DFT results

monoclinic NaP$_2$ in C2/m, monoclinic by strained cells' stresses (r2SCAN) => P-wave modulus M as provided to AMSET 62 GPa
cubic Zn$_3$BeTe$_4$ in P$\bar{4}$3m, cubic by r2SCAN+rVV10 => r2SCAN-BTE phonon thermal conductivity at 300 K, maximised over all directions 16.46 W/m-K